| Crystal | Space group | experiment | Functional | Transverse acoustic velocity vT in polycrystalline form [km/s] | Elastic Debye temperature θD [K] |
|---|---|---|---|---|---|
| HfSiSn2O8 | Immm | - | SevenNet-0 (machine-learned potential) | 3.558 | 525.0 |
| In2Ga3AlAsP5 | Cm | - | GFN1-xTB (tight binding) | 2.834 | 329.9 |
| Be2ZnCdSe3Te | Pmm2 | - | SevenNet-l3i5 (machine-learned potential) | 2.166 | 252.8 |
| Cd4Te3Se | P-43m | - | DFT (PBEsol) | 1.573 | 164.8 |
| Al2Ga2CO4 | Cc | - | MACE-MPA-0 (machine-learned potential) | 3.609 | 506.3 |
| Al4As3P | Pm-3m | - | DFT (PBE) | 2.896 | 367.5 |
| Cd3ZnTe2Se2 | Cmm2 | - | Stillinger-Weber (force field) | 2.086 | 224.6 |
| Zn4CdS4Se | Cm | - | Stillinger-Weber (force field) | 2.645 | 317.2 |
| α-tungsten trioxide | P4/nmm | WO3 (phase not stated): Debye temperature 380 K (1 to 55 K, calorimetric, heat capacity) | DFT (PBE) | 3.595 | 488.9 |
| CuAu-ordered Ga2AsP | P-4m2 | - | PBE+D3(BJ) | 3.131 | 370.2 |
| Ge5C3 | P-43m | - | DFT (PBE) | 4.089 | 547.0 |
| scandium aluminum gallium oxide (Sc2AlGaO6) | Cm | - | SevenNet-l3i5 (machine-learned potential) | 3.890 | 577.9 |
| Al-Co-Ru compound Al4Co3Ru | Im-3m | - | r2SCAN meta-GGA | 4.579 | 661.7 |
| Si3Ge5 | P-43m | - | DFT-LDA | 3.677 | 439.2 |
| VMoCo3Ni | C2 | - | PET-OMat-S (machine-learned potential) | 3.067 | 449.7 |
| aluminum indium antimonide (Al3InSb4) | P-43m | - | PET-OMAD-S+D3(BJ) (machine-learned potential) | 2.382 | 256.2 |
| Cd8Te6SeS | F-43m | - | PET-OMAD-S (machine-learned potential) | 1.485 | 156.6 |
| Sn2SiGeS4Se4 | C2 | - | MACE-MPA-0 (machine-learned potential) | 1.661 | 179.2 |
| Ga3Al2PSb4 | Cm | - | PET-OMat-S (machine-learned potential) | 2.568 | 279.2 |
| Cd4HgSTe4 | Imm2 | - | Stillinger-Weber (force field) | 1.812 | 190.3 |
| Hg4Te3Se | P-43m | - | PET-OMat-S+D3(BJ) (machine-learned potential) | 1.289 | 133.5 |
| magnesium metagermanate (MgGeO3) | C2/m | MgGeO3 (ilmenite structure, R-3): transverse speed of sound 4.21 km/s (polycrystal) | DFT (PBEsol) | 4.008 | 598.9 |
| Zn2SnSiO6 | R3 | - | SevenNet-l3i5 (machine-learned potential) | 3.918 | 600.4 |
| MgCd2Zn2Te5 | Imm2 | - | DFT (PBEsol) | 1.733 | 183.4 |